Q: What does r²SCAN give for bromine in an interstitial position (Br_i) in dititanium nitride in P4_2/mnm, no. 136 (another low-lying site, Br displaces N and occupies its site, adjacent to 6 Ti (host N off the lattice sites), 0.04 Å from the nearest ideal N site)?
A: The Br LVM energy (lowest of 3 modes, fixed host) is 31 meV, the intermediate ħω of the three localized Br modes in a rigid host lattice is 36 meV and the highest vibrational mode energy ħω of Br (host atoms fixed) is 37 meV.

Task: estimate the r²SCAN result for bromine in an interstitial position (Br_i) in tungsten carbide in P-6m2, no. 187 (competing low-energy geometry, Br_C plus the kicked-out C in an off-lattice position, Br coordination: 6 W + 9 C, d(Br–nearest ideal C site) = 0.07 Å).
Answer: Br LVM energy (lowest of 3 modes, fixed host) 38 meV, intermediate ħω of the three localized Br modes in a rigid host lattice 39 meV and highest vibrational mode energy ħω of Br (host atoms fixed) 41 meV

Q: What does r²SCAN give for bromine in an interstitial position (Br_i) in copper in Fm-3m, no. 225 (ground-state configuration, Br in 6-fold Cu coordination, matrix Cu forced out of lattice positions)?
A: The Br LVM energy (lowest of 3 modes, fixed host) is 23 meV, the intermediate ħω of the three localized Br modes in a rigid host lattice is 23 meV and the highest vibrational mode energy ħω of Br (host atoms fixed) is 29 meV.